DFT results

Crystal & Functional & Calculated bandgap with any SOC correction, minus the depth of the hole polaron level [eV] \\
\hline
corundum-type Mg$_{4}$Ta$_{2}$O$_{9}$ & derived from HSE06, and from the study of self-trapping (r2SCAN, with the carrier's self-interaction removed), with any spin-orbit correction & 3.64 \\